| Crystal | Symmetry | System | Functional | Remark | Result |
|---|---|---|---|---|---|
| Cl substituting for Rh at the Σ5 (310)[001] symmetric tilt grain boundary in CsCl-type RhAl | - | one solute atom per 0.84 nm² | RPBE | not checked against measurements | Rice-Wang change in the work of separation per solute atom (negative if embrittling) (solute left where the cleavage finds it) -3.94 eV |
| OH-terminated α-cristobalite SiO2(101) bearing 4.9 single Si–OH groups per square nanometer | - | C atom (in C3H9NSi; bonded to 3 H and Si) of the adsorbed product of the step O-SiMe2(NMe2)* + H → O-SiMe(NMe2)* + CH4 (earlier: SiMe2(NMe2)2 binds at O-H and loses NMe2 as HNMe2), surface coverage 0.61 nm⁻² | r2SCAN ΔSCF on r2SCAN+rVV10 geometries | its lab check passed, but had no case like this; the product may have lower forms | core-level C 1s binding energy (from the vacuum level of the adsorbate-free surface, calibrated to one measured line) 289.90 eV |
| S-for-Mo substitution at the CSL interface of tetragonal MoSi2(110) and TiN(111) (N-terminated) | - | on the highest-compression Mo site, 1 solute per 0.71 nm², 4:9 surface-cell ratio, 0.1° in-plane rotation, TiN under 0.9% and 0.6% strain | DFT-r2SCAN | not checked against measurements; an idealized interface, with no sites tried inside the TiN; the solute relaxes over 1 Å off that site | segregation energy from a substitutional site in bulk MoSi2 (negative if bound) -3.00 eV |
| lone Ru ad-atom on Mo(211) | - | - | r2SCAN+rVV10 | this method missed its lab check on barriers; the program warned about an electronic state; the slab's magnetism may be an artefact | hopping diffusion barrier in the easiest direction 0.606 eV; hopping diffusion barrier in the second easiest direction 1.796 eV; barrier for exchange with a surface atom 1.411 eV |
| wurtzite-structure GaN containing 4.17 at.% lithium and 4.17 at.% niobium relative to total cations | - | stress-free, Ga44Li2Nb2N48 SQS supercell, one configuration | DFT-HSE06 | not checked against measurements | longitudinal sound speed along c at open circuit 7.83 km/s |
| gas-phase reaction HfI4 + H2S → HfI3(SH) + HI | - | - | CCSD(T)//PBE0-D3(BJ) | not checked against measurements; the barrier from the reactants' complex may be much higher | activation enthalpy at 298 K (one step, from separated reactants) 72.3 kJ/mol |
| Ti–Kr pair (neutral atoms, isolated) | - | lowest-lying state found, unrestricted orbitals | scalar-relativistic PBE0 | unlike r2SCAN's | net number of unpaired spins (1.2 Å apart) 2; net number of unpaired spins (1.3 Å apart) 2; net number of unpaired spins (1.4 Å apart) 2; net number of unpaired spins (2 Å apart) 2 |
| the reaction CH2NH* → CH2* + NH* on Si-terminated hexagonal MoSi2(10-11) | - | - | optB88-vdW//rev-vdW-DF2 | the same calculation in rev-vdW-DF2 missed its lab check | activation barrier from the adsorbed reactant 1.34 eV; energy of the transition state relative to the gas-phase reactant -0.77 eV |
| 4H-SiC | - | point defect Si_{i}, total magnetic moment 0 μB for q = +4 and 1 μB for q = +3, metastable configuration at q = +3 | DD-r2SCAN | one charge is never the lowest (negative U); an unsure charge correction; from an extrapolated curve; such barriers missed their lab check, and real ones can be far lower | classical capture barrier from the configuration-coordinate curves (electron capture at charge +4) 2.00 eV |
| monoclinic ZrO2 | P21/c | Al on Zr's site, charge +1, spin 1, about C1 symmetry, nucleus: O with 3 Zr at 2.15 to 2.23 Å, 2.6 Å from the atom with the most spin | PBEsol on HSE06 geometries | a lower, rearranged state exists | isotropic ¹⁷O hyperfine coupling a -12.8 MHz; axial ¹⁷O hyperfine coupling b (A∥ = a + 2b) -42.2 MHz; quadrupole coupling eQVzz/h of ¹⁷O -7.90 MHz; net spin on the atom (in its Voronoi cell) 0.554 electrons |
| TS for gas-phase activation of HCl by Co(CH2CHCH2)(CO)2 via oxidative addition to form CoH(CH2CHCH2)Cl(CO)2 | - | singlet pathway | ωB97X-D3(BJ) | - | Cl-H distance (breaking bond) 1.57 Å; Cl-H Mayer bond order (breaking bond) 0.43; Co-Cl distance (forming bond) 2.32 Å; Co-Cl Mayer bond order (forming bond) 0.60; Co-H distance (forming bond) 1.54 Å; Co-H Mayer bond order (forming bond) 0.45 |
| HfO2 (polar orthorhombic, Pca2_1) co-doped with La on 6.25% and Ce on 3.12% of cation sites, with charge-compensating vacancies on 1.56% of the O sublattice | - | stress-free, one SQS (Hf29La2CeO63), homogeneous switching, polar layers become spacers and spacers become polar | DFT-r2SCAN | the same calculation in r2SCAN+rVV10 missed its lab check; another path to the same state is lower; real films switch at far lower fields | intrinsic coercive field from the path's steepest slope (forward) 11.7 MV/cm; intrinsic coercive field from the path's steepest slope (backward) 9.6 MV/cm |
| the gas-phase reaction TiF4(C2H4) → TiF4 + C2H4 | - | - | PBE0-D3(BJ) | a ligand is only loosely held | Ti-C distance to the leaving ligand in the reactant 3.162 Å; total Wiberg-Mayer bond order to the leaving ligand 0.10; Bader charge on the leaving ligand in the reactant 0.04 e; electronic dissociation energy to unrelaxed fragments 28 kJ/mol |
| single Ni adatom on the bare W termination of WC(0001) | - | unreacted with the surface | RPBE | the same calculation in r2SCAN+rVV10 missed its lab check | binding energy against the free atom (positive if bound) 4.11 eV |
| the gas-phase dissociative ionization e⁻ + GaCl2(Me-amd) → GaCl(Me-amd)⁺ + Cl + 2 e⁻ | - | Me-amd: N,N'-dimethylacetamidinato | r2SCAN-D4//ωB97X-D3(BJ) | not checked against measurements | thermochemical threshold energy at 0 K 10.60 eV |
| amorphous indium-gallium oxide (1:1 In:Ga) | - | In atom (neighbours O at 2.06, 2.11, 2.15, 2.20, 2.23 and 2.43 Å; nearest metal In at 3.30 Å; 4.75 Å from the defect) at an O vacancy (charge +1; the missing O was bonded to 2 In and 1 Ga; nearest metals Ga at 1.7 Å, In at 1.9 Å, In at 2.7 Å, Ga at 3.1 Å and Ga at 3.3 Å) | LAK on r2SCAN geometries | a learned potential made the glass; this form is never the stable one in HSE06 | net s spin on the atom (in its PAW sphere) 0.001 electrons; net p spin on the atom (in its PAW sphere) 0.001 electrons; net d spin on the atom (in its PAW sphere) 0.000 electrons |
| a-SiBCN containing 8 at.% H (Si28B24N54C8H10 cell) | - | one CO2 molecule, bottleneck in one cell, ring of 7 Si + 4 B + 1 C + 10 N, center 2.17 Å from the closest atom of the pristine glass, closest contact d(O–H) = 2.05 Å | r2SCAN+rVV10 | not checked against measurements; the glass is a bond-switching model; for the intact gas, which may also react with the glass | barrier to permeation (highest point of the easiest path through the glass, relative to the free gas) 0.80 eV; barrier to diffusion (highest point of the easiest path through the glass, relative to the lowest site) 1.40 eV; zero-point correction to the barrier to permeation 0.04 eV |
| R-type WSe2 homobilayer with AbA BcB stacking | - | εxx = εyy = +1%, atomic planes listed from the bottom, A/B/C for anions and a/b/c for cations | r2SCAN+rVV10 | not checked against measurements | valence band maximum relative to the vacuum above (at Γ) -5.191 eV; share of the valence band maximum on layer 1 from the bottom 46 %; share of the valence band maximum on layer 2 from the bottom 54 %; conduction band minimum relative to the vacuum above (at K) -3.877 eV; share of the conduction band minimum on layer 1 from the bottom 100 %; share of the conduction band minimum on layer 2 from the bottom 0.00 % |
| amorphous InGaZnO4 of low density (5.24 g/cm³) | - | O atom (bonded to 2 Ga and 1 Zn; 2.59 Å from the defect) at an O vacancy holding one H (charge -1; as H on metal; the missing O was bonded to 2 Ga and 1 Zn; nearest metals Ga at 1.7 Å, Ga at 1.8 Å, Zn at 3.1 Å, Zn at 3.3 Å and In at 3.4 Å) | DFT-r2SCAN | such values missed their lab check; a learned potential made the glass; metals trap two of the electrons, and in HSE06 such forms are almost never as stable as charge +1 | quadrupole coupling C_Q of ¹⁷O 4.85 MHz; field-gradient asymmetry η 0.34 |
| hcp Ru(0001) / I4/mmm Pt2Si(112) junction | - | bottom → top, 15:4 surface cells, ε_max = 1.9%, close-packed rows ∥ | r2SCAN + Landauer transport | this method missed its lab check on sharp joins of pure metals; an idealized interface | specific resistance 1.61 fΩ m²; mean electron reflection probability (incident from the lower Ru) 77.0 %; mean electron reflection probability (incident from the upper Pt2Si) 49.2 %; Landauer conductance per area 0.3924 ×10¹⁵ S/m² |
| amorphous In-Ga-Zn oxide (In:Ga:Zn = 1:3:2) | - | O atom (bonded to 1 In, 1 Ga and 1 Zn; 2.89 Å from the defect) at interstitial H (charge +1; as a hydroxyl; nearest metals Zn at 2.5 Å, In at 2.5 Å, Ga at 2.5 Å, Zn at 2.6 Å and In at 2.7 Å) | DFT-r2SCAN | not checked against measurements; a learned potential made the glass; without the cell's charged background, about 0.2 eV higher per unit of positive charge; with the core hole its sign may differ | initial-state O 1s binding-energy shift (relative to its element's mean in the defect-free film) -0.03 eV; initial-state O 1s binding-energy shift (relative to the same atom without the defect) 0.03 eV |
| the aqueous cleavage of the Si-Si bond of SiH2(OH)-SiH3 (a cluster model of silicon) by water | - | 3 further explicit waters, in pure water, direct path with no adduct | DLPNO-CCSD(T)/CBS//B3LYP-D4 plus ωB97M-V/SMD solvation | this method missed its lab check; the change with temperature is unreliable | log10 of the Eyring rate per bond in s⁻¹ (80 °C, in pure water) -5.2; log10 of the Eyring rate per bond in s⁻¹ (160 °C, in pure water) -3.3 |
| bare Si(100) p(2×2) surface with tilted dimers | - | O atom (bonded to C; 4.2 Å above the adsorbate-free surface's top heavy atom; one of 3 alike) of intact adsorbed Mo(CO)6, surface coverage 0.85 nm⁻² | r2SCAN ΔSCF on r2SCAN+rVV10 geometries | not checked against measurements; at best metastable, as a reacted form is lower; less sure, as electrons probably drifted into a level that the hole pulls down | core-level O 1s binding-energy shift (relative to O bonded to C in gaseous hexacarbonylmolybdenum) -1.15 eV; final-state (screening) part of the O 1s shift (relative to O bonded to C in gaseous hexacarbonylmolybdenum) -1.33 eV |
| gaseous bis(tert-butylimido)bis(dimethylamido)tungsten (W(NtBu)2(NMe2)2) | - | C atom (bonded to 3 H and N; one of 4 alike), one molecule in free space | RPBE ΔSCF on r2SCAN+rVV10 geometries | its lab check passed, but lacked some of these elements | core-level C 1s binding energy (from the vacuum level, calibrated to one measured line) 290.77 eV; core-level C 1s binding-energy shift (relative to C bonded to 4 H in gaseous CH4) -0.07 eV |